Compound  Symmetry  System  Method  Remark  Vertical emission energy if radiative (electron capture at charge +1) [eV]  Vertical photoionization energy (electron release from charge 0) [eV]
monoclinic HfO2  P21/c  Re on Hf's site, net spin 2 μB at charge +1 and 3 μB at charge 0  r2SCAN  a lower electronic state was found; such energies were too low in their lab check  0.69  3.55